r2SCAN shifted to the HSE06 gap predicts that K₂(HCO₃)F·H₂O in P2₁/m has a static index of refraction (electronic only) of 1.45, an ε_inf of 2.11, a RI at 589 nm of 1.46, a long-wavelength birefringence of 0.116, a birefringence at a wavelength of 589 nm of 0.120 and an Abbe number (νd) of 79.
r2SCAN+rVV10 shifted to the HSE06 gap gives Mg(ClO₃)₂·6H₂O in P2₁/c a static index of refraction (electronic only) of 1.52, an ε_inf of 2.32, a RI at 589 nm of 1.53, a long-wavelength birefringence of 0.110, a birefringence at a wavelength of 589 nm of 0.115 and an Abbe number (νd) of 63.
r2SCAN shifted to the HSE06 gap predicts that K₄Pa₃NpN₈ in R3̄m has a static index of refraction (electronic only) of 2.34, an ε_inf of 5.48, a RI at 589 nm of 2.46, a long-wavelength birefringence of 0.423, a birefringence at a wavelength of 589 nm of 0.498 and a direct-transition absorption onset at α = 1 × 10⁴ cm⁻¹ of 2.80 eV.
r2SCAN+rVV10 shifted to the HSE06 gap predicts that AlSiPS in P3m1 has a static index of refraction (electronic only) of 2.64, an ε_inf of 6.97, a RI at 589 nm of 2.84, a long-wavelength birefringence of 0.235, a birefringence at a wavelength of 589 nm of 0.286 and a direct-transition absorption onset at α = 1 × 10⁴ cm⁻¹ of 2.76 eV.
r2SCAN+rVV10 shifted to the HSE06 gap gives TlBa₃US₆ in R3̄c a static index of refraction (electronic only) of 2.40, an ε_inf of 5.74, a RI at 589 nm of 2.59, a long-wavelength birefringence of 0.066, a birefringence at a wavelength of 589 nm of 0.078 and a direct-transition absorption onset at α = 1 × 10⁴ cm⁻¹ of 2.56 eV.
r2SCAN+rVV10 shifted to the HSE06 gap gives Ca₅Ge₂Te₂ in Cmce a static index of refraction (electronic only) of 3.09, an ε_inf of 9.56, a RI at 589 nm of 4.05, a long-wavelength birefringence of 0.148, a birefringence at a wavelength of 589 nm of 0.142 and a direct-transition absorption onset at α = 1 × 10⁴ cm⁻¹ of 1.66 eV.
r2SCAN+U shifted to the HSE06 gap predicts that Cs₂RbCrOF₅ in Fmm2 has a static index of refraction (electronic only) of 1.59, an ε_inf of 2.52, a RI at 589 nm of 1.61, a long-wavelength birefringence of 0.131, a birefringence at a wavelength of 589 nm of 0.142 and a direct-transition absorption onset at α = 1 × 10⁴ cm⁻¹ of 2.66 eV.
r2SCAN shifted to the HSE06 gap predicts that CsRb2PaO4 in C2/m has a static index of refraction (electronic only) of 1.81, an ε_inf of 3.28, a RI at 589 nm of 1.84, a long-wavelength birefringence of 0.115, a birefringence at a wavelength of 589 nm of 0.125 and an Abbe number (νd) of 35.
r2SCAN+rVV10 shifted to the HSE06 gap predicts that Au₂(SeO₃)₂(SeO₄) in Cmc2₁ has a static index of refraction (electronic only) of 2.07, an ε_inf of 4.27, a RI at 589 nm of 2.14, a long-wavelength birefringence of 0.219, a birefringence at a wavelength of 589 nm of 0.267 and an Abbe number (νd) of 17.
r2SCAN shifted to the HSE06 gap + spin-orbit coupling gives RbKCdPb in Ama2 a static index of refraction (electronic only) of 3.65, an ε_inf of 13.3, a RI at 589 nm of 3.12, a long-wavelength birefringence of 0.845, a birefringence at a wavelength of 589 nm of 1.389 and a direct-transition absorption onset at α = 1 × 10⁴ cm⁻¹ of 0.66 eV.
r2SCAN shifted to the HSE06 gap predicts that SrPuN₂ in P6₃/mmc has a static index of refraction (electronic only) of 3.05, an ε_inf of 9.31, a RI at 589 nm of 3.63, a long-wavelength birefringence of 0.047, a birefringence at a wavelength of 589 nm of 1.567 and a direct-transition absorption onset at α = 1 × 10⁴ cm⁻¹ of 1.19 eV.
r2SCAN+rVV10 shifted to the HSE06 gap predicts that K₃Ca₂PaSe₆ in C2/m has a static index of refraction (electronic only) of 2.18, an ε_inf of 4.74, a RI at 589 nm of 2.30, a long-wavelength birefringence of 0.078, a birefringence at a wavelength of 589 nm of 0.107 and an Abbe number (νd) of 11.
r2SCAN+U shifted to the HSE06 gap gives KMn3FeO8 in Cm a static index of refraction (electronic only) of 2.41, an ε_inf of 5.81, a RI at 589 nm of 2.57, a long-wavelength birefringence of 0.168, a birefringence at a wavelength of 589 nm of 0.183 and a direct-transition absorption onset at α = 1 × 10⁴ cm⁻¹ of 2.95 eV.
r2SCAN+rVV10 shifted to the HSE06 gap gives AlPNCl₅ in P1̄ a static index of refraction (electronic only) of 1.67, an ε_inf of 2.78, a RI at 589 nm of 1.69, a long-wavelength birefringence of 0.051, a birefringence at a wavelength of 589 nm of 0.055 and an Abbe number (νd) of 45.
r2SCAN shifted to the HSE06 gap gives Na2InBS4 in I-4 a static index of refraction (electronic only) of 2.17, an ε_inf of 4.70, a RI at 589 nm of 2.26, a long-wavelength birefringence of 0.046, a birefringence at a wavelength of 589 nm of 0.042 and an Abbe number (νd) of 16.
r2SCAN shifted to the HSE06 gap predicts that BaAg₆F₁₂ in R3̄m has a static index of refraction (electronic only) of 4.82, an ε_inf of 23.2, a long-wavelength birefringence of 4.350, a birefringence at a wavelength of 589 nm of 0.934, a direct-transition absorption onset at α = 1 × 10⁴ cm⁻¹ of 0.55 eV and a calculated absorption onset energy minus bandgap of 0.04 eV.